{"compound": "GaN", "system": "Ir(i), M_tot = 0 μ_B at q = +1, M_tot = 1 μ_B at q = 0", "method": "DD-r2SCAN", "remark": "a lower electronic state was found; such values missed their lab check", "full width at half maximum of the emission band at 0 K for electron capture at charge +1 [eV]": 0.29, "free-to-bound emission linewidth at 0 K (hole capture in charge state 0) [eV]": 0.33}